DFT results

P on the Cu site at the CSL interface between Al-terminated θ-CuAl2(001) and Ta-terminated TaN(0001) in the WC structure, Cu replaced by a solute atom 3.1 Å from the interface, coverage one solute per 1.08 nm², 3 and 15 surface cells matched, relative rotation 15°, TaN strained 0.1% and -3.7% by r2SCAN (remark: not checked against measurements; an idealized interface, with no sites tried inside the TaN) → impurity segregation energy with respect to a substitutional lattice site in bulk CuAl2 (negative if bound) -0.40 eV
molybdenum interstitial in methylated silica glass (SiCOH) with two methyls per three silicon atoms, charge q = +1, average of all cells by PBEsol on r²SCAN geometries (remark: not checked against measurements; the glass is a bond-switching model; a lower path may be missing) → E_m (10 Å, from lowest-energy site) 1.56 eV
reaction Cu(s) + HI(g) → CuI(s) + 1/2 H2(g) by optB88-vdW//rev-vdW-DF2 (remark: not checked against measurements) → E_elec(products) − E_elec(reactants) -0.77 eV, ΔG_rxn (200 °C, each gas at 1 bar) -0.39 eV, ΔG_rxn (300 °C, each gas at 1 bar) -0.32 eV, ΔG_rxn (400 °C, each gas at 1 bar) -0.25 eV
a-In–Ga–Zn–O with cation ratio In:Ga:Zn = 1:1:2, O atom (bonded to 1 In, 1 Ga and 1 Zn; to 1 In, 1 Ga and 2 Zn without the defect; 2.54 Å from the defect) at an O vacancy (charge 0; the missing O was bonded to 2 In, 1 Ga and 1 Zn; nearest metals Ga at 1.6 Å, In at 1.9 Å, Zn at 2.3 Å, In at 2.7 Å and Ga at 3.0 Å) by r2SCAN (remark: not checked against measurements; a learned potential made the glass; includes a lasting rearrangement of the glass; with the core hole its sign may differ) → ΔE_B(O 1s, initial state) with respect to the pristine-film O average 0.22 eV, change in the atom's initial-state O 1s binding energy on introducing the defect -0.09 eV
RhO(acac)(a) → RhO(a) + acac(a) on rhodium(100), acac: acetylacetonate by optB88-vdW//rev-vdW-DF2 (remark: the same calculation in rev-vdW-DF2 missed its lab check) → reaction barrier measured from the adsorbed reactant 0.75 eV
vapor-phase oxidative addition Rh(Me-amd)(CO)2 + N2H4 ⟶ Rh(Me-amd)(NH2)2(CO)2, Me-amd: N,N'-dimethylacetamidinate by r²SCAN-D4//ωB97X-D3(BJ) (remark: the same calculation in ωB97M-V missed its lab check on transition metals' reaction enthalpies) → H(products) − H(reactants) at 298 K -17.3 kJ mol⁻¹
polar orthorhombic (Pca21) HfO2 with Sr on 3.12% of the cation sites and Mo on 3.12% of the cation sites, stress-free, one quasi-random Hf30SrMoO64 cell, lowest unconstrained path found for polarization reversal in 32 formula units by r²SCAN+rVV10 (remark: not checked against measurements) → polarization switching barrier 39.8 meV per formula unit
wurtzite zinc monoxide, Tc replacing Zn, net spin moment: 3 μB for charge +2, 4 μB for charge +1, metastable defect configuration for charge +2 by HSE06 + one-dimensional multiphonon theory (remark: such values missed their lab check badly, and real capture can be far faster) → hole capture cross-section σ_p at 300 K via direct multiphonon emission, defect charge q = +1 before capture 2.1e-20 cm², hole capture cross-section σ_p at 150 K via direct multiphonon emission, defect charge q = +1 before capture 7.5e-22 cm², hole capture cross-section σ_p at 450 K via direct multiphonon emission, defect charge q = +1 before capture 1.4e-19 cm², nonradiative hole capture coefficient at 300 K, direct multiphonon emission, for a centre initially in charge state +1 1.9e-13 cm³/s, thermal activation energy of σ_p near 300 K, hole capture by the defect in charge state +1 0.13 eV
2×1 reconstruction of clean Si0.75Ge0.25(001), band of the rock of PH2 bonded to Si (one mode per cell) at the reacting site after the step PH3(g) → PH2* + H* (at the two atoms of one dimer (bare Si and bare Si)), 2.4 nm² surface cell by PBEsol (remark: the product may have lower forms) → vibrational frequency in the harmonic approximation 659 1/cm
tetragonal lanthanum disilicide (LaSi2) in I41/amd, V_{La}–N_{i} complex by r²SCAN + defect scattering theory (remark: not checked against measurements) → Tr(Δρ_0)/(3c) (c → 0) 28.4 μΩ cm per at.%, dρ_0,a/dc (c → 0) 28.0 μΩ cm per at.%, c-axis residual resistivity per atomic percent in the dilute limit 29.4 μΩ cm per at.%
O at an interstitial site in low-density amorphous InGaZnO4, ρ = 4.75 g cm⁻³, site whose relaxed geometry at charge 0 is a peroxide anion, cation neighbors In at 2.17 and 2.25 Å for one O, Zn at 2.09 Å and In at 2.16 Å for its partner by r2SCAN (remark: a learned potential made the glass; not checked against measurements, and a related check on crystals missed; a single hole may be bound too weakly; one site in one model; includes a lasting rearrangement of the glass) → effective correlation energy U_eff -0.48 eV
O-vacancy defect near the interface of an amorphous La2O3 film on amorphous HfO2, 1.2 Å into the amorphous La2O3 from interface 1, total charge +1, reaction: H in the O vacancy → the vacancy + H on a nearby anion by HSE06 (remark: one path at one site in one model; an end point may not be fully relaxed; may include a change elsewhere in the stack; not checked against measurements) → reverse energy barrier 0.35 eV